* the reaction SiH3CH3* → SiH2CH3* + H* on Ni-terminated δ-Ni2Si(100) (axes b < a < c) precovered with 7.6 CH3 per nm², 1.05 nm² cell: rev-vdW-DF2 (remark: this method missed its lab check on clean surfaces' barriers; the layer rearranges into a higher form than its reference, and a lower one may exist; the search may have missed a lower arrangement of the layer; getting through the layer probably has a higher barrier) E_TS − E_IS, with the adsorbed reactant as initial state 0.51 eV, transition-state energy referenced to the vapour-phase reactant 0.27 eV
* polar orthorhombic (Pca21) HfO2 with Ba on 6.25% of the cation sites and compensating vacancies on 3.12% of the O sites, (111) film at +2% biaxial strain, one quasi-random Hf30Ba2O62 cell: r²SCAN+rVV10 average Born effective charge of Ba 2.82 e, average Born effective charge of Hf 5.16 e, average Born effective charge of O -2.59 e
* bare In0.5Ga0.5As(110) slab, etch step *GaF + HF(g) → *GaF-F + H (on 1 As) (HF splitting its H-F bond; once the site has reacted with 1 HF), computational cell spanning 1.46 nm² in the surface plane: transition-state theory on HSE06-D3(BJ)//r²SCAN+rVV10 (remark: not checked against measurements; a higher saddle may lie on the way; the alloy is an ordered stand-in) log₁₀ of the barrier-crossing rate (s⁻¹ per free site) from the gas phase at 250 °C and 1 Torr 1.7, log₁₀ of the barrier-crossing rate (s⁻¹ per free site) from the gas phase at 600 °C and 1 Torr 2.2, log₁₀ of the surface reaction rate constant k (s⁻¹) from the adsorbed state at 25 °C -4.8, log₁₀ of the surface reaction rate constant k (s⁻¹) from the adsorbed state at 250 °C 3.1, log₁₀ of the surface reaction rate constant k (s⁻¹) from the adsorbed state at 600 °C 7.3
* HfN (Fm-3m, #225), isolated 1.69 nm thick (111) slab, 13 atomic planes, both outermost planes Hf, [10-1] transport at 300 K: PBEsol on rescaled r²SCAN geometries (remark: not checked against measurements; functionals differ widely on its moments) width-normalized ballistic conductance at ΔE_F = -0.2 eV 15.8 G₀/nm, width-normalized ballistic conductance at ΔE_F = -0.1 eV 16.9 G₀/nm, width-normalized ballistic conductance at ΔE_F = +0.1 eV 18.3 G₀/nm, width-normalized ballistic conductance at ΔE_F = +0.2 eV 16.6 G₀/nm